The initial uptake of bis(ethylcyclopentadienyl)ruthenium after the inhibitor aniline (100 Pa; a full layer wherever it stays) on bare Ru(0001) versus AlN(0001), with NH2 on three in four of the top Al atoms and NH3 on the rest (precursor at 10 Pa) was studied in transition-state theory on r²SCAN+rVV10 (no better than guessing on published processes) (remark: this method missed its lab check on sticking probabilities; first steps on ideal surfaces, not a film's selectivity; this approach missed its lab check on selectivity; uptake on AlN may be too low; uptake on Ru(0001) may be too high), where its orders of magnitude by which uptake on Ru(0001) is faster than on AlN at 150 °C equals 36.6, its orders of magnitude by which uptake on Ru(0001) is faster than on AlN at 250 °C equals 30.5 and its orders of magnitude by which uptake on Ru(0001) is faster than on AlN at 350 °C equals 26.3.